Computed values

AlN, technetium atom occupying an aluminum lattice site, charge -1, spin 5/2, about C3v symmetry, nucleus: Tc with 4 N at 2.14 to 2.15 Å, part of the defect and with the most spin | DD-PBE0 on HSE06 geometries | net spin on the atom (in its Voronoi cell): 3.772 electrons
amorphous In-Ga-Zn oxide (In:Ga:Zn = 3:1:1), In atom (neighbours O at 2.14, 2.15, 2.20, 2.20 and 2.31 Å; H at 1.89 Å; nearest metal Zn at 3.05 Å; 1.89 Å from the defect) at interstitial H (charge -1; as H on metal; nearest metals In at 1.9 Å, In at 2.2 Å, Ga at 2.8 Å, Zn at 2.9 Å and In at 2.9 Å) | HSE06 ΔSCF on r2SCAN geometries (remark: not checked against measurements; a learned potential made the glass; usually not the lowest form at this charge; without the cell's charged background, about 0.2 eV higher per unit of positive charge) | core-level In 3d binding-energy shift (relative to its element's mean in the defect-free film): -0.47 eV
amorphous SiO2 with 1.4 free OH per nm², one impact of a neutral 5 eV F atom, incident along the normal, on a line that passes 0.34 Å from O 0.6 Å below the top and 1.46 Å from Si 1.2 Å below the top, slab at 0 K, depths below the host's highest atom, negative above it | r2SCAN molecular dynamics (remark: one trajectory, not a mean; a learned potential made the glass) | depth of the projectile (at 1.3 fs): -2.21 Å | depth of the projectile (at 10 fs): -1.58 Å | depth of the projectile (at 18.7 fs): -0.96 Å | depth of the projectile (at 24.5 fs): -0.65 Å | depth of the projectile (at 41.7 fs): -0.46 Å | depth of the projectile (at 59.7 fs): -0.08 Å
monoclinic Ga$_{2}$O$_{3}$, cerium atom occupying a gallium lattice site, q = +1 defect at the Ga(oct) position | DFT-HSE06 | distance from Ce to O (the 5th to 6th nearest O): 2.30 Å | stretching force constant between Ce and O (the 5th to 6th nearest O): 4.6 eV/Å²
HfZrO$_{4}$ in Pc, strontium atom occupying a hafnium lattice site paired with a tungsten atom occupying a hafnium lattice site, atomically ordered alloy, global-minimum geometry for each charge state q | DFT-HSE06 (remark: the supercell may bias an open shell's anisotropy; its two charges lie on unlike sites or axes; it may have changed its form; not checked against measurements) | transition level above the valence band top at +2% biaxial strain in the (001) plane (-1/-2): 3.925 eV
m-HfO$_{2}$, magnesium atom occupying a hafnium lattice site paired with a tungsten atom occupying a hafnium lattice site, charge +1, spin 1/2, about C1 symmetry, nucleus: W with 7 O at 1.80 to 2.24 Å, part of the defect, 3.7 Å from the atom with the most spin | PBEsol on HSE06 geometries (remark: transition-metal guests' couplings missed their lab check; this charge is never the stable one; the isotropic part lacks core polarization) | axial ¹⁸³W hyperfine coupling b (A∥ = a + 2b): -0.01 MHz
clean Mo(110), band of the C-C stretch of CH3 bonded to C (one mode per cell) at the reacting site before the step Et* + H* → C2H6 (earlier: C2H6 dissociates at a bond to H), 1.1 nm² supercell | rev-vdW-DF2 | mean length of the stretching bonds: 1.522 Å
a free-standing (111) film of 6 cation layers cut from polar orthorhombic (Pca21) HfO2, polar axis c, 1×2 cell, with 2 × (OH⁻ added on the positive face and H⁺ added on the negative face), doped with 2 Al for Hf and 1 O vacancy per 90 Å² cell, dopants in the outermost cation layer at the polarization's negative face | PBEsol on r2SCAN+rVV10 geometries (remark: not checked against measurements; includes a lasting rearrangement of the host; sensitive to the arrangement of H) | change on doping in the vacuum-level step (polarization's positive face minus polarization's negative face): -0.10 eV
InAl$_{3}$As$_{4}$ in P-43m, lithium in an interstitial position, ordered alloy, at the chemical-potential limit that minimizes the defect formation energy, μ_Li = -0.92 eV referenced to the element | r2SCAN with HSE06 band edges (remark: a lower state may be missing; not checked against measurements) | formation energy with Fermi level at valence band top (charge +1): -0.61 eV | formation energy with Fermi level in mid gap: 0.46 eV
SiI$_{2}$N(CH$_{3}$)$_{2}$ on Si-terminated Mo$_{5}$Si$_{3}$(110) | rev-vdW-DF2 (remark: this method missed its lab check; some starts fell apart, so it may be short-lived) | formation energy (against CH4(g), NH3(g), SiH4(g), HI(g) and H2(g)): -1.66 eV
an extra Ru atom in amorphous Y2O3, charge +3, Fermi level at mid-gap, mean over cells' lowest sites | DD-PBE0 on r2SCAN geometries (remark: not checked against measurements; a learned potential made the glass; the glass settled further in some cells) | solution energy (against a free Ru atom): -3.47 eV
amorphous ternary oxide containing indium and zinc in a mole ratio of 1 to 5, Zn atom (neighbours O at 1.93, 1.94 and 2.02 Å; H at 1.69 Å; nearest metal Zn at 2.70 Å; 1.69 Å from the defect) at an O vacancy holding one H (charge +1; as H on metal; the missing O was bonded to 1 In and 3 Zn; nearest metals Zn at 2.0 Å, Zn at 2.2 Å, In at 2.6 Å, Zn at 2.7 Å and Zn at 3.2 Å) | DFT-r2SCAN (remark: such values missed their lab check; a learned potential made the glass) | quadrupole coupling C_Q of ⁶⁷Zn: 12.4 MHz | field-gradient asymmetry η: 0.53
gas-phase protolysis Rh(C2H4)2(acac) + HBr → Rh(C2H4)2Br + Hacac, Hacac: acetylacetone (enol), acac: acetylacetonate | transition-state theory with Eckart tunneling on PW6B95-D3(BJ)//ωB97X-D3(BJ) (remark: the same calculation in ωB97M-V missed its lab check on rates) | log10 of the rate constant in cm³ molecule⁻¹ s⁻¹ (100 °C, high-pressure limit): -15.9 | log10 of the rate constant in cm³ molecule⁻¹ s⁻¹ (200 °C, high-pressure limit): -15.4 | log10 of the rate constant in cm³ molecule⁻¹ s⁻¹ (300 °C, high-pressure limit): -15.0 | log10 of the rate constant in cm³ molecule⁻¹ s⁻¹ (400 °C, high-pressure limit): -14.7
a Si dangling bond (backed by two O and one Si) with added O near the interface of SiO2 on Si0.75Ge0.25(110) strained to Si, 1.4 Å into the amorphous SiO2 from interface 1 | HISS (remark: one site in one model; shallow levels aren't counted; a lower structure may be missing; the passivant also bonds to other atoms) | stable charge across the gap of Si0.75Ge0.25: -1 e
zinc-blende ZnS(110), with one H2S for each top Zn, a third of them split into SH and H, band of the symmetric Si-C stretch of CH3 bonded to Si (one mode per cell) at the reacting site after the step S-H* + SiMe3(NMe2) → S-SiMe3* + HNMe2, 1.2 nm² cell | rev-vdW-DF2 (remark: the product may have lower forms) | mean length of the stretching bonds: 1.870 Å
interstitial H near the interface of SiO2 on relaxed Si0.25Ge0.75(001), 2.8 Å into the amorphous SiO2 from interface 2, bonded to 1 Ge at charge +1, bonded to 1 H at charge -1 | TASK (remark: one site in one model; the defect moves or rebonds away from this site; the same calculation in HSE06 missed its lab check) | transition level above valence band of Si0.25Ge0.75 (0/-1): 0.23 eV
amorphous ternary oxide containing indium and zinc in a mole ratio of 2 to 1, In atom (bonded to 5 O; 2.48 Å from the defect) at an O vacancy holding one H (charge -1; as H on metal; the missing O was bonded to 2 In and 2 Zn; nearest metals Zn at 2.1 Å, Zn at 2.2 Å, In at 2.5 Å, In at 2.5 Å and In at 3.2 Å) | DFT-r2SCAN (remark: such values missed their lab check, which had only other elements; a learned potential made the glass; the structure isn't a minimum in HSE06; it may ionize in a larger cell; metals trap two of the electrons, and in HSE06 such forms are almost never as stable as charge +1; includes a lasting rearrangement of the glass) | quadrupole coupling C_Q of ¹¹⁵In: 400 MHz | field-gradient asymmetry η: 0.88
a-SiC:H with 42 at.% H (modeled as Si$_{40}$C$_{44}$H$_{60}$), reaction Si-C + CH3OH → Si-OCH3 + H-C of one molecule with one Si-C bond, 3-bond average, typical sites | PBE0-D3(BJ) on r2SCAN+rVV10 geometries (remark: barely checked against measurements; the glass is a bond-switching model; probably about 0.2 eV too low, to judge by coupled cluster on molecules; at some sites a higher saddle may lie on the way) | transition-state energy (relative to the free gas and the empty glass): 3.01 eV | activation barrier (from the molecule's lowest state beside the bond): 2.87 eV
amorphous Al$_{2}$O$_{3}$ bearing 7.2 OH groups per square nanometer, N atom (bonded to 2 C and Hf; accepting an H bond from O; one of 4 alike) of intact adsorbed Hf(NEt2)4, 0.45 nm⁻² coverage | r2SCAN ΔSCF on r2SCAN+rVV10 geometries (remark: its lab check passed, but had no case like this; one small patch, and a learned potential made the glass; the surface is metastable, as it has a lower form; at best metastable, as a reacted form is lower) | core-level N 1s binding energy (from the vacuum level of the adsorbate-free surface, calibrated to one measured line): 401.75 eV
Si–Si bond oxidation by H$_{2}$O$_{2}$ in water (SiF$_{3}$-Si(GeH$_{3}$)$_{3}$ cluster model of SiGe), 3 extra explicit H2O, [etchant] = 1 M, multistep oxidation pathway | ωB97M-V/SMD//B3LYP-D4 (remark: this method missed its lab check) | gas-phase electronic part of the Gibbs energy barrier at 25 °C: -6.6 kJ/mol | continuum solvation part of the Gibbs energy barrier at 25 °C: 12.9 kJ/mol | zero-point part of the Gibbs energy barrier at 25 °C: 1.4 kJ/mol | thermal enthalpy part of the Gibbs energy barrier at 25 °C: -2.8 kJ/mol | entropic (-TΔS) part of the Gibbs energy barrier at 25 °C: 62.8 kJ/mol
amorphous In-Ga-Zn oxide (In:Ga:Zn = 2:1:3), Zn atom (bonded to 4 O and 1 H; to 4 O without the defect; 2.22 Å from the defect) at an O vacancy with one H 3.7 Å away (charge +1; as H on metal; the missing O was bonded to 3 In and 2 Zn; the metals nearest to the vacant site are Zn at 2.2 Å, In at 2.2 Å, In at 2.3 Å, In at 2.5 Å and Zn at 2.5 Å) | LAK on r2SCAN geometries (remark: such values missed their lab check; a learned potential made the glass) | quadrupole coupling C_Q of ⁶⁷Zn: 21.0 MHz
a Si vacancy near the interface of SiO2 on the polar faces of 4H-SiC (model 3), 0.6 Å into the 4H-SiC from interface 1, the Si face, (0001), of 4H-SiC against SiO2, at a site bonded to 3 C + 1 O | HISS (remark: one site in one model; the defect moves or rebonds away from this site; includes a wider rearrangement of the stack; its rebonding leaves an atom further out short of a bond; a broken-symmetry spin state; the same calculation in HSE06 missed its lab check) | effective correlation energy U (charge +1): 0.96 eV | effective correlation energy U (charge 0): 0.54 eV
amorphous InGaZnO$_{4}$ containing an H_i defect, -1 charge state, H–In bond lengths 1.80 Å and 2.17 Å, shortest H···O distance 2.48 Å | DFT-r2SCAN (remark: a learned potential made the glass; this method's wavenumbers just missed their lab check) | highest harmonic wavenumber of H: 1582 cm-1 | Bader charge of H: -0.44 e
the reaction Co(PF3)3* → Co(PF3)2* + PF3* on Co(0001) | rev-vdW-DF2 (remark: this method missed its lab check; a bond is so stretched that an adsorbate may be little more than its pieces; a ligand is bound by another atom than usual) | activation barrier from the adsorbed reactant: 0.36 eV
amorphous ternary oxide containing indium and gallium in a mole ratio of 1 to 1, Ga atom (bonded to 4 O; 2.73 Å from the defect) at interstitial H (charge -1; as a hydroxyl; nearest metals Ga at 2.3 Å, In at 2.6 Å, In at 2.7 Å, Ga at 2.7 Å and Ga at 2.7 Å) | LAK on r2SCAN geometries (remark: such values missed their lab check; a learned potential made the glass; metals trap two of the electrons, and in HSE06 such forms are almost never as stable as charge +1; includes a lasting rearrangement of the glass) | quadrupole coupling C_Q of ⁷¹Ga: 23.8 MHz
interstitial Y atom in amorphous SiOC with 9% C and no H, charge state q = +3, electron chemical potential at midgap, average over the cells' most stable sites | PBEsol on r2SCAN geometries (remark: not checked against measurements; the glass is a bond-switching model) | solution energy (against bulk Y): -0.15 eV | solution energy (against a free Y atom): -4.76 eV
Si–Si oxidation reaction between the HO$_{2}$⁻ anion and the SiF$_{3}$–SiH$_{2}$F molecular cluster model of silicon in water, 3 extra explicit H2O, [etchant] = 1 M, multistep oxidation pathway | PBE0-D3(BJ)/SMD//B3LYP-D4 (remark: this method missed its lab check) | Gibbs energy barrier at 25 °C (largest rise from the reactants or any minimum reached first): 43.7 kJ/mol | log10 of the Eyring rate per bond in s⁻¹ (25 °C, 1 mol/L of etchant): 5.1
stepped Ag(100) surface with a single Co adatom at a close-packed step | transition-state theory on RPBE with r2SCAN+rVV10's prefactor (remark: the same calculation in r2SCAN+rVV10 missed its lab check on barriers) | rate per path of hopping along the step's foot (25 °C): 2.4e+06 s⁻¹ | rate per path of hopping along the step's foot (100 °C): 4.3e+07 s⁻¹ | rate per path of hopping along the step's foot (250 °C): 1.1e+09 s⁻¹ | rate per path of hopping along the step's foot (400 °C): 7e+09 s⁻¹
C2H4 adsorbed on Ge(100)-(2×1), with one OH and one H on each dimer, and every OH on the same side of the row, coverage 0.78 per nm², intact | rev-vdW-DF2//r2SCAN+rVV10 (remark: not checked against measurements; at best metastable, as a reacted form is lower in r2SCAN+rVV10) | adsorption energy (negative if bound): -0.31 eV
amorphous In-Ga-Zn-O (In:Ga:Zn = 1:3:6), O atom (bonded to 1 In, 1 Ga and 1 Zn; 3.62 Å from the defect) at interstitial H (charge +1; as a hydroxyl; nearest metals Ga at 2.2 Å, Zn at 2.3 Å, Zn at 2.3 Å, Zn at 2.7 Å and Zn at 2.8 Å) | DFT-r2SCAN (remark: such values missed their lab check; a learned potential made the glass; includes a lasting rearrangement of the glass; the sign means little, as η is near 1) | quadrupole coupling C_Q of ¹⁷O: 4.33 MHz | field-gradient asymmetry η: 0.94
second transition state for cleavage of the Sn–O bond in the SnO$_{2}$ cluster model Sn(OH)$_{2}$F-OSn(OH)$_{3}$ by HF$_{2}$⁻ in water, 3 further explicit waters, etchant at 1 mol/L, a path on which the metal first binds the new group; at this point: Sn-F forms and H transfer | B3LYP-D4/C-PCM | Sn-O distance (bond to the leaving group): 2.105 Å | magnitude of the imaginary frequency: 53 cm-1 | Sn-F distance (forming bond): 3.406 Å | angle between the forming bond and the bond to the leaving group: 90 degrees
amorphous ternary oxide containing indium and zinc in a mole ratio of 1 to 1, O atom (bonded to 2 In and 2 Zn; 2.69 Å from the defect) at interstitial H (charge -1; as H on metal; nearest metals Zn at 1.6 Å, In at 2.0 Å, Zn at 2.4 Å, Zn at 2.7 Å and Zn at 3.1 Å) | DFT-r2SCAN (remark: not checked against measurements; a learned potential made the glass; usually not the lowest form at this charge; includes a lasting rearrangement of the glass; without the cell's charged background, about 0.2 eV higher per unit of positive charge; with the core hole its sign may differ) | initial-state O 1s binding-energy shift (relative to its element's mean in the defect-free film): -0.20 eV | initial-state O 1s binding-energy shift (relative to the same atom without the defect): 0.06 eV